DFT results

B2GP-PLYP-D3(BJ)//ωB97X-D3(BJ) gives the gas-phase dissociative electron attachment e⁻ + Nb(OEt)2 → Nb(OEt) + OEt⁻ (remark: not checked against measurements) a thermochemical threshold at 0 K of 3.74 eV.